* NiAgNbTa (space group P4mm): PET-OMat-S (machine-learned potential) (remark: without LO-TO splitting) highest-frequency Γ mode without LO–TO splitting 206 cm-1
* TiGeO4 (space group I-4m2), -3.6% biaxial strain in the (110) plane: r2SCAN low-frequency dielectric constant 16.5
* Al3AuCa3Ge2 (space group P-62m): PBEsol (remark: doubtful) intrinsic resistivity at 300 K 40.8 micro-ohm cm
* InGaSrS4 (space group P4/nbm): PBEsol V/N 23.8 Å³ per atom
* Al3AsSb2 (space group P6_3mc): r2SCAN lowest ω_opt(Γ) (< 0 if imaginary) 35.66 cm-1, κ_l,avg (300 K) 34.42 W m⁻¹ K⁻¹, in-plane (⊥ c) lattice thermal conductivity at 300 K 39.01 W m⁻¹ K⁻¹, lattice thermal conductivity in the c direction at 300 K 25.24 W m⁻¹ K⁻¹, direction-averaged lattice contribution to the thermal conductivity at 300 K with every element isotopically pure 35.23 W m⁻¹ K⁻¹
* CdInPS (space group R3m), +2.4% uniaxial strain along [0001]: r2SCAN unit-cell parameter a 4.139 Å, lattice constant c 20.96 Å, mass density 4.650 g/cm3, mean NN distance 2.549 Å, smallest first-neighbour distance of phosphorus 2.535 Å, largest P–ligand distance in the first coordination shell 2.566 Å
* IrPtGeSi (space group Pmn21): PBEsol bulk modulus B 205 GPa
* Mg3NBi (space group Pm-3m), at 10 GPa: r2SCAN unit-cell parameter a 4.245 Å, mass density 6.424 g/cm3, mean NN distance 2.298 Å, smallest first-neighbour distance of bismuth 3.002 Å, largest Bi–ligand distance in the first coordination shell 3.002 Å, volume strain ε_V -9.438 %